First-principles data

At the r2SCAN+U level, FeO8SbTi2 (space group C2/m) shows a minimum optical phonon frequency at q = 0 of -84 cm-1. At the a fit to the RPA's screening (on r2SCAN's bands) level, GeO6Ti2 (space group I41/amd) shows a screening wavenumber of 1.39 Å⁻¹. At the r²SCAN level, Zn(NH2)F (space group Pna21) shows a density of 3.39 g/cm^3, an E_hull (compound itself excluded from the hull) of -26 meV/atom and a cohesion energy of 3.40 eV atom⁻¹. According to r2SCAN+rVV10, PbS2Se2Sr3 (space group P4/mmm) has a net magnetization of 0.0 μ_B/atom.